DFT results

We ran MACE-MPA-0+D3(BJ) (machine-learned potential) on GaAlAs2 (Cm) (-0.8% uniaxial strain along [100]) and found that its energy relative to the unstrained cell is 0.537 meV/atom and its uniaxial stress, positive in tension is -0.942 GPa.

When hexagonal Ta₆AsP₅ (P6̄2m) (+2% uniaxial strain along [0001]) is calculated with DFT (PBE), the density of states within about 0.4 eV of the Fermi level is 0.312 states/eV per atom.